With DFT-PBE, we obtain for O4 Si1 Ti1 (R-3m) (in the unit cell of GeSiO4) an average nearest-neighbour interatomic distance of 1.658 Å and a ⟨dNN⟩ (Ti site, 4-fold coordination) of 1.742 Å.
With r2SCAN+D3(BJ), we obtain for Sb2Se2Te (R-3m) (-1.5% uniaxial strain along [1-100], other dimensions held) a calculated band gap of 0.26 eV.
Calculations on Ag1 Al3 (P-6m2) with DFT-PBE yield an electronic density of states near the Fermi level (within about 0.2 eV) of 0.322 states/eV per atom, a mean Fermi velocity ⟨vF⟩ of 10.68 10⁵ m/s, an isotropically averaged Drude plasma energy of 8.795 eV, a Drude ħω_p (ab-plane component) of 8.725 eV, an ωp ∥ c of 8.934 eV and a direction-averaged ρλ of 8.108 10⁻¹⁶ Ω m².
With PET-OMat-S (machine-learned potential), we obtain for La1 O3 Y1 (Cm) ((001) biaxial strain, ε = -1%) a volume of 15.3 Å3/atom.
Calculations on Bi2Sb2Se3Te3 (Cm) (at 4.5 GPa) with HSE03 yield a calculated minimum direct band gap of 0.256 eV.
Calculations on Ge3 Se8 Sn1 (P-4) with PET-MAD-S 1.6 (machine-learned potential) yield a ΔHf of -0.33 eV per atom.
Calculations on S2 Sc2 Se2 Zn1 (Cmm2) with DFT (LDA) yield a calculated minimum direct band gap of 1.902 eV.
With MACE-MPA-0 (machine-learned potential), we obtain for Fe3 N1 Ni1 (Pm-3m) (in the unit cell of Fe3PdN) a bulk modulus K of 154 GPa.